DFT results

[r2SCAN+rVV10] Si₀.₅Ge₀.₅(100)-2×1 with one H saturating the dangling bond of each dimer atom, etch step H2O2(g) → H2O (near the surface, with no covalent bond to it) + O (on a further Ge and its neighbour Si), with the surface's Ge-Si parted (the first reaction of H2O2 near the Si-Si back bond of (*GeH)(*Si)2SiH), near the site: one Si that starts bonded to Si at 2.35, Ge at 2.38, Ge at 2.40 and Ge at 2.41 Å, 1.22 nm² cell (remark: a structure isn't fully relaxed; one random arrangement of the alloy): zero-point vibrational energy (ZPVE) correction to the barrier height from the adsorbed state = -0.07 eV, ZPE correction to the transition-state energy relative to the separated reactants = -0.04 eV
[r2SCAN+rVV10] hydroxylated α-Al₂O₃(0001) with 15.3 bridging OH per nm², reaction O-H* + TaF5 → O-TaF4* + HF (first ligand exchange), in-plane supercell area of 1.37 nm²: ZPE contribution to E_a (from the adsorbed state) = -0.05 eV, zero-point energy correction to the transition-state energy relative to the separated reactants = -0.02 eV, ZPE contribution to ΔE_rxn (separated products relative to separated reactants) = -0.06 eV
[r2SCAN+rVV10] 3C-SiC(001)-2x1, H-covered except at the site, reaction SiCl2(g) + CH3* → CH2(SiHCl2)* (insertion in a surface bond) at a surface Si atom, Si-H at a neighbouring site, 1.52 nm² periodic surface cell: ZPE(TS) − ZPE(adsorbed state) = -0.11 eV, zero-point energy correction to the transition-state energy relative to the separated reactants = -0.08 eV, zero-point energy correction to the adsorption energy before reaction = 0.03 eV, ΔE_ZPE of the product state, referenced to the separated reactants = 0.01 eV
[r2SCAN+rVV10] hydroxylated hexagonal La₂O₃(0001) (10.0 OH nm⁻²), reaction O-H* + Zr(NEtMe)4 → O-Zr(NEtMe)3* + HNEtMe (first ligand exchange), A = 1.20 nm² per surface cell (remark: crowded by its periodic images): ZPE(TS) − ZPE(adsorbed state) = -0.10 eV, zero-point energy correction to the transition-state energy relative to the separated reactants = -0.07 eV
[r2SCAN+rVV10] β-Si₃N₄(0001) slab whose surface carries 6.0 F atoms and 6.0 NH species per nm², ligand transfer F* + Si(CH3)3(NMe2) → NMe2* + SiF(CH3)3, which hands NMe2 to a top Si atom (originally bonded to 3 N and 1 F), surface area of 1.50 nm² per cell: ΔE_ZPE for the barrier measured from the adsorbed state = -0.04 eV, zero-point energy correction to the transition-state energy, relative to the separated reactants = -0.04 eV, zero-point correction to the adsorption energy before reaction = 0 eV, ZPVE correction to ΔE_rxn (separated products relative to separated reactants) = 0.00 eV
[r2SCAN+rVV10] Br-covered Ta(110) (0.8 Br atoms per nm² on the terrace), etch step *Ta + *Br → TaBr(g) (the Ta is an adatom, and takes Br from the terrace), surface area of 1.23 nm² per cell: ΔZPE of the barrier = -0.01 eV
[r2SCAN+rVV10] GaAs (001) (beta2(2x4) reconstruction, otherwise clean), reaction AsHC(CH3)3* → AsH* + H* + CH2C(CH3)2(g) (β-hydride elimination; the group's β H atom goes to a surface Ga atom that is two bonds from its site) at a threefold atom at the trench's edge and the dimer atom that it bears (Ga-AsHC(CH3)3 and As-H), A = 2.55 nm² per surface cell (remark: the reference surface relaxed to a lower form): ZPE correction to the barrier = -0.18 eV, zero-point energy correction to the reaction energy to the separated products = -0.20 eV
[r2SCAN+rVV10] bare In₀.₅Ga₀.₅As(110) surface, reaction AsH3(g) → AsH2* + H* (dissociative adsorption; AsH2 goes to the Ga atom and H to the As atom) at two bonded surface atoms (bare Ga and bare As), A = 1.46 nm² per surface cell (remark: one random arrangement of the alloy): ZPE(TS) − ZPE(adsorbed state) = -0.10 eV, zero-point energy correction to the transition-state energy relative to the separated reactants = -0.05 eV, zero-point energy correction to the adsorption energy before reaction = 0.05 eV, ΔE_ZPE of the product state, referenced to the separated reactants = 0.01 eV
[r2SCAN+rVV10] Ge(111) with a single hydrogen atom chemisorbed on each first-layer germanium atom, etch step Cl2(g) → Cl (on a further Ge) + Cl (on the site's neighbour Ge), with the surface's Ge-Ge and Ge-Ge parted, and Ge-H formed (the first reaction of Cl2 near the Ge-Ge back bond of (*Ge)3GeH), simulation cell of 1.25 nm²: zero-point vibrational energy (ZPVE) correction to the barrier height from the adsorbed state = -0.01 eV, ZPE correction to the transition-state energy relative to the separated reactants = 0.01 eV, ZPE correction to the reactant adsorption energy = 0.02 eV, vibrational zero-point correction to the product energy with respect to the infinitely separated reactants = 0.02 eV
[r2SCAN+rVV10] anatase TiO₂(101), bare, reaction Sn(NMe2)4 → Sn(NMe2)3* + NMe2* (dissociative adsorption), in-plane supercell area of 1.16 nm² (remark: crowded by its periodic images): ZPE contribution to E_a (from the adsorbed state) = -0.01 eV, zero-point energy correction to the transition-state energy relative to the separated reactants = 0.02 eV
[r2SCAN+rVV10] a-Si₂N₂O slab carrying 1.7 NH₂, 3.4 OH and 3.4 NH per nm² of surface, etch step (*NH)(*O)Si(OH)2 + H2O(g) + H2O(g) → (*O)Si(OH)3 + *NH2 + H2O(g) (H2O breaking the Si-N back bond, with a second H2O as the proton's relay; once the site has reacted with 1 H2O), reaction site: Si, initial bonds to O: 1.62, 1.63 and 1.66 Å, to N: 1.71 Å, bond broken: 1.71 Å, cell area: 1.18 nm² (remark: one patch of a glass that a learned potential made; one site of one small amorphous model; the surface is metastable, as it has a lower form): zero-point vibrational energy (ZPVE) correction to the barrier height from the adsorbed state = -0.11 eV, ZPE correction to the transition-state energy relative to the separated reactants = 0.10 eV, change in zero-point energy on co-adsorption of the two molecules before they react = 0.22 eV
[r2SCAN+rVV10] hydroxylated wz-ZnO(101̄0) surface bearing 3.0 terminal and 3.0 bridging OH plus 3.0 H₂O per nm², reaction O-H* + SiH(NMe2)3 → O-SiH(NMe2)2* + HNMe2 (first ligand exchange), A = 1.34 nm² per surface cell: ZPE(TS) − ZPE(adsorbed state) = -0.10 eV, zero-point energy correction to the transition-state energy relative to the separated reactants = -0.09 eV, zero-point energy correction to the adsorption energy before reaction = 0.01 eV, ZPE(separated products) − ZPE(separated reactants) = 0.05 eV
[r2SCAN+rVV10] otherwise H-covered InN(0001), reaction SiH2Cl2(g) + NH2* → NH(SiH2Cl)* + HCl(g) (exchange with a surface group; the two bonds swap partners) at a surface In atom, H on three top atoms in four, a neighbouring In bears H, 1.30 nm² cell (remark: the saddle may be that of another motion; the surface rearranged as it relaxed): zero-point correction to the reaction barrier measured from an intermediate state = -0.16 eV, zero-point energy correction to the transition-state energy relative to the separated reactants = -0.11 eV
[r2SCAN+rVV10] a-SiO₂ with 4.1 OH/nm², etch step (*O)SiF3 + HCl(g) + H2O(g) → *OH + H2O(g) + SiClF3(g) (HCl breaking the last Si-O back bond, with H2O as the proton's relay; once the site has reacted with 2 HF), initial Si site coordination: 3 F at 1.56/1.57/1.57 Å + 1 O at 1.60 Å, A_cell = 1.45 nm² (remark: one patch of a glass that a learned potential made; one site of one small amorphous model; the surface is metastable, as it has a lower form): ΔE_ZPE for the barrier measured from the adsorbed state = 0.04 eV, zero-point energy correction to the transition-state energy, relative to the separated reactants = 0.22 eV, ZPVE correction to ΔE_rxn (separated products relative to separated reactants) = 0.11 eV
[r2SCAN+rVV10] bare monoclinic HfO2(-111), reaction WCl5 → WCl4* + Cl* (dissociative adsorption), 1.31 nm² cell: ZPE(TS) − ZPE(adsorbed state) = 0.00 eV, zero-point energy correction to the transition-state energy relative to the separated reactants = 0.04 eV, zero-point energy correction to the adsorption energy before reaction = 0.04 eV, ΔE_ZPE of the product state, referenced to the separated reactants = 0.05 eV
[r2SCAN+rVV10] clean MgO(100), ligand transfer O* + Hacnac → O-H* + acnac* (acnac = 4-iminopent-2-en-2-olate), which hands acnac to a top Mg atom (originally bonded to 5 O), surface area of 1.41 nm² per cell: ΔE_ZPE for the barrier measured from the adsorbed state = -0.12 eV, zero-point energy correction to the transition-state energy, relative to the separated reactants = -0.11 eV, zero-point correction to the adsorption energy before reaction = 0.01 eV
[r2SCAN+rVV10] bare Si₀.₇₅Ge₀.₂₅(001)-2×1 surface, epitaxially strained to silicon (−1.0%), reaction Se (adatom) + Si (top layer) → Se (top layer) + Si (adatom) (an adatom's exchange into the top layer), A = 2.36 nm² per surface cell (remark: a bare dimer is flat rather than buckled in some state; one random arrangement of the alloy): ZPE correction to the barrier = -0.04 eV, difference in zero-point energy between products and reactants (products minus reactants) = -0.02 eV
[r2SCAN+rVV10] bare alpha-MoO₃(010), ligand transfer O* + GeF4 → O-GeF3* + F*, which hands F to a top Mo atom (originally bonded to 6 O), surface area of 1.29 nm² per cell (remark: the slab may be too thin): ΔE_ZPE for the barrier measured from the adsorbed state = 0.01 eV, zero-point energy correction to the transition-state energy, relative to the separated reactants = 0.03 eV, zero-point correction to the adsorption energy before reaction = 0.02 eV, zero-point contribution to the reaction energy, referenced to the separated reactants and taken to the product = 0.04 eV
[r2SCAN+rVV10] bare bixbyite In2O3(111), etch step *InF2 + HF(g) → *InF2-F + H (on 1 O), where F is shared with In and In (HF splitting its H-F bond; once the site has reacted with 2 HF), 1.78 nm² cell: zero-point vibrational energy (ZPVE) correction to the barrier height from the adsorbed state = 0.06 eV, ZPE correction to the transition-state energy relative to the separated reactants = 0.10 eV, ZPE correction to the reactant adsorption energy = 0.04 eV, vibrational zero-point correction to the product energy with respect to the infinitely separated reactants = 0.10 eV
[r2SCAN+rVV10] Ru(10-10) with 1.1 Cl per nm² on its terrace, etch step *RuO + *Cl → RuOCl(g) (the Ru is an adatom, and takes Cl from the terrace), 0.92 nm² cell (remark: r2SCAN+rVV10's magnetism here may be an artefact; the saddle may be that of another motion): ΔZPE of the barrier = -0.01 eV
[r2SCAN+rVV10] Si(110), with one H on each top Si atom, etch step (*Si)(*SiH)2Si• + PF5(g) → (*Si)(*SiH)2SiF + PF4(g) (the dangling bond taking F from PF5), 1.25 nm² cell: zero-point vibrational energy (ZPVE) correction to the barrier height from the adsorbed state = -0.03 eV, ZPE correction to the transition-state energy relative to the separated reactants = -0.03 eV, ZPE correction to the reactant adsorption energy = 0 eV, ΔE_ZPE (separated reactants → separated products) = -0.06 eV
[r2SCAN+rVV10] ScF₃(100) slab at its fivefold-coordinated site, ligand transfer F* + HCOOH → HCOO* + HF, which hands HCOO to a top Sc atom (originally bonded to 5 F), surface area of 1.62 nm² per cell: ΔE_ZPE for the barrier measured from the adsorbed state = -0.05 eV, zero-point energy correction to the transition-state energy, relative to the separated reactants = 0.02 eV, zero-point correction to the adsorption energy before reaction = 0.07 eV
[r2SCAN+rVV10] AlN(101̄0) facet whose top Al atoms each carry one OH and whose top N atoms each carry one H, etch step *Al + *OH + HF(g) + NH3(g) → *Al-F + H2O(g) + NH3(g) (HF turning OH into H2O, with NH3 as the proton's relay), simulation cell of 0.93 nm² (remark: the saddle covers only a later part of the step; the surface is metastable, as it has a lower form): zero-point correction to the activation barrier (from the start of the path) = -0.04 eV, ZPE correction to the transition-state energy relative to the separated reactants = 0.18 eV
[r2SCAN+rVV10] bare Pt(111), reaction NMe2* → NMe* + CH3* (ligand's decomposition on a metal; following HNMe2 → NMe2* + H), 1.07 nm² cell (remark: its electronic state is in doubt): ΔE_ZPE for the forward barrier, measured from the beginning of the path = -0.11 eV
[r2SCAN+rVV10] Rh(111) with 1.0 F per nm² on its terrace, etch step *RhF3 + *F → RhF4(g) (the Rh is an adatom, and takes F from the terrace), 0.99 nm² cell (remark: r2SCAN+rVV10's magnetism here may be an artefact; the initial surface has a lower form): ΔZPE of the barrier = -0.02 eV
[r2SCAN+rVV10] bare Nb(110), etch step CHF3(g) → CHF (on 4 Nb) + 2 F (each on 3 Nb) (CHF3 breaking its C-F bond), 1.23 nm² cell: ΔE_ZPE for the barrier measured from the adsorbed state = -0.08 eV, zero-point energy correction to the transition-state energy, relative to the separated reactants = -0.07 eV, zero-point correction to the adsorption energy before reaction = 0.01 eV, zero-point contribution to the reaction energy, referenced to the separated reactants and taken to the product = -0.19 eV
[r2SCAN+rVV10] clean Ge(001)-(2×1), reaction In (second layer) + Ge (top layer) → In (top layer) + Ge (second layer) (direct exchange between the top two layers; the two bonded atoms swap places directly, with no adatom or vacancy to help), A = 2.56 nm² per surface cell (remark: the reference surface relaxed to a lower form): ZPE correction to the barrier = -0.02 eV
[r2SCAN+rVV10] Ge(001)-2x1:Cl, reaction P(SiH3)3(g) + Cl* → P(SiH3)2* + SiH3Cl(g) (exchange with a surface group; the two bonds swap partners) at a surface Sn atom next to Ge, A = 2.56 nm² per surface cell: ZPE(TS) − ZPE(adsorbed state) = -0.01 eV, zero-point energy correction to the transition-state energy relative to the separated reactants = 0.06 eV, zero-point energy correction to the adsorption energy before reaction = 0.07 eV, ZPE(separated products) − ZPE(separated reactants) = 0.05 eV
[r2SCAN+rVV10] W(110) surface, no adsorbates or surface termination groups, reaction SiH3(NiPr2) → SiH3* + NiPr2* (dissociative adsorption), A = 1.13 nm² per surface cell: ZPE(TS) − ZPE(adsorbed state) = -0.02 eV, zero-point energy correction to the transition-state energy relative to the separated reactants = -0.09 eV, zero-point energy correction to the adsorption energy before reaction = -0.07 eV, ΔE_ZPE of the product state, referenced to the separated reactants = -0.08 eV
[r2SCAN+rVV10] hydroxylated monoclinic ZrO2(-111), with 4.5 bridging OH per nm², reaction O-Zr(NEt2)3* + H2O → O-Zr(NEt2)2(OH)* + HNEt2 (co-reactant's ligand exchange; following O-H* + Zr(NEt2)4 → O-Zr(NEt2)3* + HNEt2; the grafted Zr is bonded to two O of the surface), 1.33 nm² cell: ZPE contribution to E_a (from the adsorbed state) = -0.12 eV, zero-point energy correction to the transition-state energy relative to the separated reactants = 0.00 eV, zero-point energy correction to the adsorption energy before reaction = 0.12 eV
[r2SCAN+rVV10] 6-fold site of α-AlF₃(011̄2), ligand transfer F* + BBr3 → Br* + BFBr2, which hands Br to a top Al atom (originally bonded to 6 F), surface area of 1.92 nm² per cell: ΔE_ZPE for the barrier measured from the adsorbed state = 0.00 eV, zero-point energy correction to the transition-state energy, relative to the separated reactants = 0.04 eV, zero-point correction to the adsorption energy before reaction = 0.04 eV, ZPVE correction to ΔE_rxn (separated products relative to separated reactants) = 0.01 eV
[r2SCAN+rVV10] bare Cu(111), reaction CCTBA → CO* + C11H10Co2O5* (dissociative adsorption), 0.88 nm² cell: ZPE(TS) − ZPE(adsorbed state) = -0.02 eV, zero-point energy correction to the transition-state energy relative to the separated reactants = -0.09 eV, ΔE_ZPE of the product state, referenced to the separated reactants = -0.07 eV